We ran DFT (PBEsol) on the band of the antisymmetric N-C stretch of CH3 bonded to N (mixed with the rock of CH3 bonded to N; skeletal bend at Si bonded to two C, N and O; one mode per cell) at the reacting site after the step O-H* + SiMe2(NMe2)2 → O-SiMe2(NMe2)* + HNMe2 on (101) surface of α-cristobalite SiO₂ with 4.9 Q³ silanols/nm² (lateral cell size 1.6 nm²) (remark: the product may have lower forms) and found that its mean length of the bonds involved in the stretch is 1.468 Å. When the band of the Ge-Si stretch of SiH2 bonded to Cl and Ge (mixed with the motion of the slab's own bonds; one mode per cell) at the reacting site before the step SiH2Cl* → SiH* + HCl(g) (at two bonded surface atoms (Ge-SiH2Cl and Ge-H)) on otherwise H-passivated (110) surface of Si (lateral cell size 1.3 nm²) is calculated with rev-vdW-DF2, the mean length of the bonds involved in the stretch is 2.405 Å.